Q: What does HSE06 give for the Mg-La-Ga compound MgLa2Ga3 (P4/mmm, No. 123)?
A: The bulk modulus B0 is 54 GPa.